{"formula": "kesterite CZTSe", "sg": "I-4, No. 82", "case": "+1.5% biaxial strain in the (110) plane", "xc": "r²SCAN", "E_strain [meV atom⁻¹]": 3.648, "half-trace of the in-plane stress tensor (compression negative) [GPa]": 1.701}
{"formula": "Os4FeGa5", "sg": "P4/mmm, No. 123", "case": "-1.6% biaxial strain in the (110) plane", "xc": "PBEsol", "remark": "doubtful", "E_strain [meV atom⁻¹]": 10.03}
{"formula": "SbGa3Se4Te2", "sg": "Cm, No. 8", "case": "-0.8% uniaxial strain along [100]", "xc": "PET-MAD-S 1.6 (machine-learned potential)", "E_strain [meV atom⁻¹]": 0.281, "tension-positive uniaxial stress [GPa]": -0.379}
{"formula": "A15 niobium stannide", "case": "-2% biaxial strain in the (110) plane", "xc": "r²SCAN", "E_strain [meV atom⁻¹]": 6.636, "half-trace of the in-plane stress tensor (compression negative) [GPa]": -4.335}
{"formula": "ordered In0.625Ga0.25Al0.125N", "sg": "P3m1, No. 156", "case": "+1.12% shear strain between [1-100] and [11-20]", "xc": "PET-OMAD-S+D3(BJ) (machine-learned potential)", "E_strain [meV atom⁻¹]": 0.336, "stress in shear [GPa]": 0.694}
{"formula": "Mg2PbCl6", "sg": "P-31m, No. 162", "case": "+3% biaxial strain in the (0001) plane", "xc": "PET-OMAD-S (machine-learned potential)", "E_strain [meV atom⁻¹]": 7.827, "half-trace of the in-plane stress tensor (compression negative) [GPa]": 1.653}
{"formula": "TiTaNbMo6", "sg": "P312, No. 149", "case": "+0.75% biaxial strain in the (0001) plane", "xc": "MACE-MPA-0 (machine-learned potential)", "E_strain [meV atom⁻¹]": 1.754, "half-trace of the in-plane stress tensor (compression negative) [GPa]": 2.302}
{"formula": "InAu2Sb", "sg": "P4/mmm", "case": "+0.5% uniaxial strain along [100]", "xc": "PET-MAD-S 1.6 (machine-learned potential)", "E_strain [meV atom⁻¹]": -0.048, "tension-positive uniaxial stress [GPa]": -0.141}
{"formula": "B1 yttrium mononitride", "case": "+0.8% biaxial strain in the (110) plane", "xc": "r²SCAN", "E_strain [meV atom⁻¹]": 2.072, "half-trace of the in-plane stress tensor (compression negative) [GPa]": 3.020}
{"formula": "Fe3Co3Ni", "sg": "I4mm, No. 107", "case": "+2.4% biaxial strain in the (110) plane, other dimensions held", "xc": "EAM (force field)", "E_strain [meV atom⁻¹]": 11.52, "half-trace of the in-plane stress tensor (compression negative) [GPa]": 6.385}
{"formula": "fluorite-type AuIn2", "case": "+3.6% shear strain between [001] and [110]", "xc": "HSE06", "remark": "doubtful", "E_strain [meV atom⁻¹]": 0.904}
{"formula": "Si3As4", "sg": "P-43m", "case": "-1.5% uniaxial strain along [111]", "xc": "PET-MAD-S 1.6 (machine-learned potential)", "E_strain [meV atom⁻¹]": 1.993, "tension-positive uniaxial stress [GPa]": -1.953}
{"formula": "ZrPtSi", "sg": "Pnma", "case": "+2% uniaxial strain along [001]", "xc": "PET-OMat-S+D3(BJ) (machine-learned potential)", "E_strain [meV atom⁻¹]": 5.655, "tension-positive uniaxial stress [GPa]": 5.561}
{"formula": "Hg7O3Cl2", "sg": "Pbcm", "case": "-1% biaxial strain in the (001) plane", "xc": "PBEsol", "E_strain [meV atom⁻¹]": 0.839, "half-trace of the in-plane stress tensor (compression negative) [GPa]": -0.581}
{"formula": "Ba2HfBiO6", "sg": "P-1, No. 2", "case": "-2.4% biaxial strain in the (010) plane", "xc": "r²SCAN", "remark": "doubtful", "E_strain [meV atom⁻¹]": 13.84}
{"formula": "AgInTe2", "sg": "I-42d", "case": "+1% biaxial strain in the (100) plane", "xc": "r²SCAN", "E_strain [meV atom⁻¹]": 0.841, "half-trace of the in-plane stress tensor (compression negative) [GPa]": 0.400}
{"formula": "MnCo3Pd", "sg": "Imm2, No. 44", "case": "-1.2% biaxial strain in the (010) plane", "xc": "MACE-MPA-0 (machine-learned potential)", "E_strain [meV atom⁻¹]": 0.789, "half-trace of the in-plane stress tensor (compression negative) [GPa]": -0.967}
{"formula": "BaRh3Sn2", "sg": "P6/mmm, No. 191", "case": "-3% biaxial strain in the (11-20) plane, other dimensions held", "xc": "SevenNet-0 (machine-learned potential)", "E_strain [meV atom⁻¹]": 32.86, "half-trace of the in-plane stress tensor (compression negative) [GPa]": -9.087}
{"formula": "Cd2SnSe3S", "sg": "Cm, No. 8", "case": "+3.6% uniaxial strain along [001], other dimensions held", "xc": "PET-MAD-S 1.6 (machine-learned potential)", "E_strain [meV atom⁻¹]": 6.450, "tension-positive uniaxial stress [GPa]": 1.912}
{"formula": "ordered Hf0.5Zr0.5O2", "sg": "Cmmm, No. 65", "case": "+1.5% shear strain between [100] and [001]", "xc": "MACE-MPA-0 (machine-learned potential)", "E_strain [meV atom⁻¹]": 0.932, "stress in shear [GPa]": 1.532}
{"formula": "ZnSiP2 (zinc silicon phosphide)", "sg": "Pna2_1, No. 33", "case": "+1.5% uniaxial strain along [100]", "xc": "MACE-MPA-0 (machine-learned potential)", "E_strain [meV atom⁻¹]": 1.454, "tension-positive uniaxial stress [GPa]": 1.571}
{"formula": "KNa2YCl6", "sg": "R3, No. 146", "case": "-1.5% biaxial strain in the (0001) plane", "xc": "r²SCAN", "E_strain [meV atom⁻¹]": 1.485, "half-trace of the in-plane stress tensor (compression negative) [GPa]": -0.504}
{"formula": "ordered Ta0.5Nb0.5Mo4", "sg": "P4/m, No. 83", "case": "-1% biaxial strain in the (100) plane", "xc": "CHGNet 0.3.0 (machine-learned potential)", "E_strain [meV atom⁻¹]": 1.778, "half-trace of the in-plane stress tensor (compression negative) [GPa]": -1.697}
{"formula": "Ba3FeSn2O9", "sg": "P-3m1, No. 164", "case": "-1.6% uniaxial strain along [11-20]", "xc": "PET-OMat-S (machine-learned potential)", "E_strain [meV atom⁻¹]": 2.170, "tension-positive uniaxial stress [GPa]": -3.032}
{"formula": "CaAuSb", "sg": "P6_3mc, No. 186", "case": "+2.4% biaxial strain in the (10-10) plane", "xc": "r²SCAN", "E_strain [meV atom⁻¹]": 7.135, "half-trace of the in-plane stress tensor (compression negative) [GPa]": 1.858}
{"formula": "Sr3SnTe4", "sg": "Pmm2", "case": "+2% uniaxial strain along [001], other dimensions held", "xc": "r²SCAN", "E_strain [meV atom⁻¹]": 2.439, "tension-positive uniaxial stress [GPa]": 1.081}
{"formula": "Sn2HfF8", "sg": "C2/m, No. 12", "case": "+1.5% biaxial strain in the (001) plane", "xc": "rev-vdW-DF2", "E_strain [meV atom⁻¹]": 1.109, "half-trace of the in-plane stress tensor (compression negative) [GPa]": 0.888}
{"formula": "ZnS (zinc(II) sulfide)", "sg": "P6_3mc, No. 186", "case": "+2.4% uniaxial strain along [11-20], other dimensions held", "xc": "PET-OMAD-S (machine-learned potential)", "E_strain [meV atom⁻¹]": 4.176, "tension-positive uniaxial stress [GPa]": 2.876}
{"formula": "Ru5Rh", "sg": "C2/m, No. 12", "case": "-1.2% biaxial strain in the (001) plane", "xc": "r²SCAN", "remark": "doubtful", "E_strain [meV atom⁻¹]": 7.904}
{"formula": "Mg4ZnGa", "sg": "P4/mmm, No. 123", "case": "+3% uniaxial strain along [100], other dimensions held", "xc": "PBEsol", "remark": "doubtful", "E_strain [meV atom⁻¹]": 3.400}
{"formula": "Fe4CoPd2Ni", "sg": "I4/mmm, No. 139", "case": "+2.4% biaxial strain in the (001) plane", "xc": "PBEsol", "E_strain [meV atom⁻¹]": 9.664, "half-trace of the in-plane stress tensor (compression negative) [GPa]": 5.049}
{"formula": "ordered BeHg0.5Zn0.5Te0.5Se1.5", "sg": "Cm, No. 8", "case": "+1.6% biaxial strain in the (001) plane, other dimensions held", "xc": "PET-MAD-S 1.6 (machine-learned potential)", "E_strain [meV atom⁻¹]": 4.838, "half-trace of the in-plane stress tensor (compression negative) [GPa]": 2.044}